Within PBEsol ΔSCF on r2SCAN geometries, a pair made of a vacant nitrogen site and substitutional carbon on the boron site in h-boron nitride (at the measured lattice, charge -2, atom: B with 2 N at 1.47 to 1.57 Å and 1 C at 1.55 Å, 1.5 Å from the defect) (remark: such values missed their lab check, which had only other elements) is found to have a core-level B 1s binding-energy shift (relative to the perfect crystal) of -2.35 eV.